Task: estimate the r²SCAN result for the recoil ejection of Cl from the surface of 2×1 reconstructed (100) face of silicon with one OH and one hydrogen per dimer in a same-side arrangement along the row, after 3.4 OH groups per square nanometer are swapped for chlorine (topmost Cl, bonded to 1 surface Si atom, initial velocity along the outward normal, 1.18 nm² supercell, T = 0 K) (remark: this method missed its lab check on differences between elements' cohesive energies).
Answer: neutral Cl removal energy at frozen geometry 4.12 eV